Calculated properties

At the ωB97M-V//ωB97X-D3(BJ) level, the reaction SF$_3$Cl(g) + e⁻ → SF$_3$(g) + Cl⁻(g) (remark: not checked against measurements) shows a thermodynamic threshold (T = 0 K) of -1.18 eV.
At the optB88-vdW//rev-vdW-DF2 level, the reaction acac* + CH3OH* → Hacac* + CH3O* on Ir(111) (Hacac: acetylacetone (enol), acac: acetylacetonate) (remark: the same calculation in rev-vdW-DF2 missed its lab check; the top lies below the separated reactants or products) shows a barrier height from the separately adsorbed reactants of 0.09 eV.
At the PBEsol on r²SCAN+rVV10 geometries level, an M-phase (P21/c) HfO$_2$ ($\bar{1}$11) film with 5 layers of metal ions and vacuum on both sides (with 3 HCl taken up on each face per 44 Å² cell) (remark: not checked against measurements) shows an E$_{surf}$ (mean of both faces, relative to the crystal and free HCl at 0 K) of -0.28 J m⁻², a total energy referenced to the bulk monoclinic (P21/c) crystal and isolated HCl molecules at T = 0 K of -76.5 meV per cation and a binding energy per adsorbed HCl relative to the pristine film (negative for favorable binding) of -1.323 eV.
According to transition-state theory on rev-vdW-DF2//r²SCAN+rVV10, TaCl5 adsorbed on a full inhibitor layer of aniline (bound by aniline → C6H6N* + ½ H2; 1.9 per nm²) on bare ruthenium(0001) (1.57 nm² cell) (remark: not checked against measurements; the inhibitors move aside, over an unknown barrier; with estimated vibrations) has an activation energy for molecular desorption from the Arrhenius equation at 400 °C of 2.13 eV, a log10 of the molecular desorption rate constant in s⁻¹ at 250 °C of -2.5, a log10 of the molecular desorption rate constant in s⁻¹ at 400 °C of 2.1 and a log10 of the molecular desorption rate constant in s⁻¹ at 550 °C of 5.0.
According to RPBE ΔSCF on r²SCAN+rVV10 geometries, a surface Ni atom (bonded to 6 Al and 4 Ni, and to Br of the adsorbate; 0.1 Å below the adsorbate-free surface's top heavy atom; one of 4 alike) beside reacted Br2 (split into 2 × Br (on Al and Ni)) on bare NiAl(110) (coverage 1.08 per nm²) (remark: its lab check passed, but had no case like this; other products may be lower) has a Ni 2p3/2 binding energy (referenced to the Fermi level, calibrated to one measured line) of 852.53 eV and a XPS chemical shift of Ni 2p3/2 from the substrate component of -0.34 eV.
At the LDA on r²SCAN+rVV10 geometries level, an MFM capacitor at 0 V (ferroelectric: tetragonal P4mm KNbO$_3$ (001), both electrodes: Ir (001)) (17 cation planes thick, ending in NbO2, fcc Ir strained to fit the film, abrupt single-domain model) (remark: not checked against measurements; sensitive to the k-mesh; carriers spilled into the film in r2SCAN+rVV10, so barriers and fields reflect a pinned band edge, not the interface) shows an out-of-plane internal field E$_{int}$ in the film (positive if parallel to the polarization) of -2.0 MV/cm.
According to r²SCAN, P42/nmc tetragonal HfO$_2$, Fe on 12.5% of cation sites, compensating O vacancies on 3.12% of O sites (stress-free, one quasi-random Hf28Fe4O62 cell) (remark: the same calculation in r2SCAN+rVV10 missed its lab check; the tetragonal cell is distorted, and is tetragonal only on average) has an E − E_Pca2_1 of -12.5 meV per formula unit.
At the transition-state theory on RPBE//r²SCAN+rVV10 level, the reaction GaH(g) + NH2* → NH(GaH2)* (insertion in a surface bond) at a surface Al atom on otherwise H-covered AlN(0001) (H on three top atoms in four, a neighbouring Al bears H, 1.00 nm² cell) (remark: not checked against measurements; a lower path may exist; the surface rearranged as it relaxed) shows a log10 of the reaction rate per free site in s⁻¹ from the gas at 1 Torr and 1100 °C of -0.3, a log10 of the reaction rate per free site in s⁻¹ from the gas at 1 Torr and 1350 °C of 0.3, a log10 of the reaction rate per free site in s⁻¹ from the gas at 1 Torr and 1600 °C of 0.7, a log₁₀ of the first-order rate constant for reaction from the adsorbed state, in s⁻¹, at 1100 °C of 3.6, a log₁₀ of the first-order rate constant for reaction from the adsorbed state, in s⁻¹, at 1350 °C of 5.1 and a log₁₀ of the first-order rate constant for reaction from the adsorbed state, in s⁻¹, at 1600 °C of 6.3.
At the r²SCAN+rVV10 level, the reaction HfCp(NMe2)3 → C11H22HfN3* + H* (by C-H scission; HfCp(NMe2)3 = (cyclopentadienyl)tris(dimethylamido)hafnium) at a full inhibitor layer of pyridine (bound by pyridine → C5H4N* + ½ H2; 4.7 per nm²) on bare copper(111) (1.48 nm² cell) (remark: the inhibitors move aside, over an unknown barrier) shows a Bader charge of the reacting Cu atom at the transition state of 0.09 e, a Bader charge of the reacting C atom at the transition state of 0.48 e and a Bader charge of the reacting H atom at the transition state of -0.21 e.
At the r²SCAN level, As on Si's site next to C on Si's site in α-quartz SiO2 (P3221) (charge +1, atom: O with 1 As at 1.62 Å, 1.6 Å from the defect) shows a net Bader charge on O in the ground state of -1.08 e and a change in O Bader charge relative to the perfect crystal of 0.54 e.
According to RPBE, a 6-atom Ta cluster on bare tetragonal W2N(001), of the β-Mo2N type (unreacted with the surface) (remark: the same calculation in r2SCAN+rVV10 missed its lab check; a larger cell may hold a lower, longer shape; rests on an intact structure that is metastable against reacting with the surface; the surface is metastable, as it has a lower form) has an energy of the heaped or upright form less the flat-lying form of 0.39 eV.
At the ωB97M-V//ωB97X-D3(BJ) level, the gas-phase dissociation InCl2(OEt)⁻ → InCl(OEt) + Cl⁻ (remark: not checked against measurements) shows an energy change on dissociation at 0 K of 2.27 eV.